First-principles data

compound; system; functional; remark; result
solid Ti(C14H24N)(C7H7) (C14H24N has SMILES Cc1c(C(C)(C)C)[n-]c(C(C)(C)C)c1C, C7H7 has SMILES C1=CC=C[CH-]C=C1); molecular crystal, space group P212121, 4 formula units per primitive cell, hypothetical packing copied from the Zr analogue; PBE0-D4//rev-vdW-DF2; the same calculation in rev-vdW-DF2 missed its lab check on differences between like compounds; "E_sub (no ZPE or thermal corrections) 99.9 kJ mol⁻¹; sublimation enthalpy at 298 K from the static energy with a −2RT correction 94.9 kJ mol⁻¹; static sublimation energy (D4 dispersion term only) 118.2 kJ mol⁻¹"
solid W(C5H5)(CF3)(CO)3 (CF3 has SMILES F[C-](F)F); molecular crystal, space group P1, 1 formula unit per primitive cell, hypothetical packing copied from the Mo analogue; r2SCAN+rVV10//rev-vdW-DF2; the same calculation in rev-vdW-DF2 missed its lab check on differences between like compounds; "E_sub (no ZPE or thermal corrections) 108.8 kJ mol⁻¹; enthalpy change on sublimation at 298 K 103.9 kJ mol⁻¹"
solid Ta(acac)(OMe)4; molecular crystal, space group Pbca, 8 formula units per primitive cell; rev-vdW-DF2; "this method missed its lab check on differences between like compounds; this functional's sublimation energies depend on the pseudopotentials"; "E_sub (no ZPE or thermal corrections) 127.4 kJ mol⁻¹; sublimation enthalpy at 298 K from the static energy with a −2RT correction 122.4 kJ mol⁻¹; negative of the intermolecular contribution to the lattice energy (−U_inter) 133.0 kJ mol⁻¹; energy change upon gas-phase geometry optimization of a molecule extracted from the crystal -5.7 kJ mol⁻¹"
sublimation 1/2 Ga2(tBu)4(CH5N2)2(s) → GaC9H23N2(g) (CH5N2 has SMILES CN[NH-]); molecular solid crystallizing in P21/c, primitive cell containing 4 formula units; rev-vdW-DF2; "this method missed its lab check on differences between like compounds; this functional's sublimation energies depend on the pseudopotentials"; "E_sub (no ZPE or thermal corrections) 149.5 kJ mol⁻¹; sublimation enthalpy at 298 K from the static energy with a −2RT correction 144.5 kJ mol⁻¹"